Simulation summary

* Al$_{5}$NAs$_{2}$PSb in Cm: r2SCAN V/N 20.3 Å3/atom
* Na$_{2}$YSbO$_{4}$ in P2/m: PBEsol V/N 13.9 Å3/atom